First-principles data

crystal, space group, functional, result
cobalt platinum fluoride (CoPtF6), "R-3, No. 148", DFT (PBE), ΔEf -1.53 eV atom⁻¹
BiZnPd2O6, Cccm, r2SCAN+rVV10, net magnetization 0.00 μB/atom
lutetium ruthenium carbide (Lu2RuC2), "Pnma, No. 62", DFT (PBE), ρ_calc 10.45 g/cm^3; formation energy with respect to competing phases -14 meV atom⁻¹; cohesive energy per atom 6.52 eV atom⁻¹; Fermi-level density of states 0.72 per eV per atom
silver yttrium copper telluride (AgY2CuTe4), "P3m1, No. 156", r2SCAN+rVV10, ΔEf -1.05 eV atom⁻¹